{"formula": "a-InGaZnO₄ obtained at a quenching rate of 3 K ps⁻¹", "case": "Zn atom (bonded to 4 O at 1.91 to 2.02 Å), defect-free, quenched sample 2", "xc": "HSE06 on r2SCAN geometries", "remark": "such values missed their lab check; a learned potential made the glass", "nuclear quadrupole coupling constant C_Q of ⁶⁷Zn [MHz]": -20.5}